alpha-TeO2, Mo-for-Te substitution by DD-RSH-CAM → nearest-neighbour Mo–O distance, charge state +2 1.67 angstrom, magnitude of the Mo displacement from its lattice site for defect charge +2 0.13 angstrom, nearest-neighbour Mo–O distance, charge state 0 1.65 angstrom, magnitude of the Mo displacement from its lattice site for defect charge 0 0.20 angstrom, nearest-neighbour Mo–O distance, charge state -1 1.66 angstrom, magnitude of the Mo displacement from its lattice site for defect charge -1 0.17 angstrom
monoclinic HfO2 in P21/c, #14, Mo interstitial by DD-RSH-CAM → nearest-neighbour Mo–O distance, charge state +6 1.81 angstrom, nearest-neighbour Mo–O distance, charge state +5 1.86 angstrom, nearest-neighbour Mo–O distance, charge state +4 1.96 angstrom, nearest-neighbour Mo–O distance, charge state +3 2.03 angstrom, nearest-neighbour Mo–O distance, charge state +2 2.04 angstrom, nearest-neighbour Mo–O distance, charge state +1 2.09 angstrom